DFT results

compound  space group  functional  plasma frequency [eV]  rms Fermi velocity [×10⁵ m/s]  resistivity times mean free path [×10⁻¹⁶ Ω m²]  lowest plasma frequency [eV]  highest plasma frequency [eV]  resistivity times mean free path along best axis [×10⁻¹⁶ Ω m²]
Ca3Ag4Sn7  C2/m  r2SCAN  3.73  6.70  25.3  2.87  4.32  19.2
NbRu4Sn3  I4/mmm, No. 139  r2SCAN  3.12  4.53  25.0  2.14  3.50  19.5